Computed values

When monoclinic Li₂Sn₂Se₃ (C2/m) is calculated with strained cells' levels (r²SCAN, without spin-orbit coupling), the deformation potential constant E1 for electrons is 2.3 eV.
We ran DFT (r2SCAN) on ZrReSi (P-62m) and found that its V/N is 16.0 Å³ per atom.